Calculated properties

- YPtPO in P4/nmm: mBEEF calculated band gap 0.00 eV
- ZrNbMo2Cr4C4 in I4mm, at 2.5 GPa: hybrid DFT (HSE06) calculated band gap 0.00 eV